Calculated properties

Compound  Symmetry  Functional  Remark  Magnetic moment per atom [μ_B/atom]
Al2PdFe  Pm-3m  r2SCAN  the magnetic order is undecided  0.10
Ta3HfLaCa3O14  R-3m  r2SCAN  -  0.00
MnCaTe2  P4/nmm  r2SCAN  -  0.00
Y2CuO4  Cmce  r2SCAN  -  0.00
TaVMn2Sb2  P-4m2  r2SCAN  -  0.33
NiMnY  Imma  r2SCAN  -  1.07
Mo2Cu2S5  P-1  r2SCAN+rVV10  -  0.00
beta-dichromium nitride  -  PBEsol  -  0.00
Pt5V4Sc  P4/m  PBEsol  -  0.00
CaTl2O4  Cmcm  r2SCAN  -  0.00
ordered K0.5Na0.5Ba0.75Sr0.25Ir3Ge3  P4mm  r2SCAN  -  0.00
Cr2BaAs2  I4/mmm  r2SCAN  -  0.00